Simulation summary

When In4TeSeS2 in P3m1, no. 156 is calculated with r2SCAN+rVV10, the calculated max. energy gap near EF is 0.577 eV and the calculated energy separation between the highest filled and lowest empty states is 0.577 eV.